formula  system  method  remark  initial-state O 1s binding-energy shift (relative to its element's mean in the defect-free film) [eV]  initial-state O 1s binding-energy shift (relative to the same atom without the defect) [eV]
low-density a-InGaZnO4 (ρ = 5.53 g/cm³)  O atom (bonded to 2 In and 1 Ga; 3.86 Å from the defect) at interstitial H (charge -1; as H on metal; nearest metals Zn at 1.6 Å, In at 2.0 Å, Zn at 3.2 Å, Zn at 3.3 Å and In at 3.7 Å)  r2SCAN  not checked against measurements; a learned potential made the glass; usually not the lowest form at this charge; without the cell's charged background, about 0.2 eV higher per unit of positive charge; with the core hole its sign may differ  -0.16  -0.09